DFT results

Within r2SCAN, hexagonal Hf3Ti7Ga3Sb3 in P-62m is found to have a mean interband ε2 from 800 to 2500 nm of 32. Within r2SCAN, tetragonal FePd4Au3 in P4/mmm is found to have a mean interband ε2 from 800 to 2500 nm of 47. Within r2SCAN, tetragonal La4IrAg3 in P4/mmm is found to have a mean interband ε2 from 800 to 2500 nm of 31. tetragonal Fe4Al3Si in P4/mmm was studied in r2SCAN, where its mean interband ε2 from 800 to 2500 nm equals 37.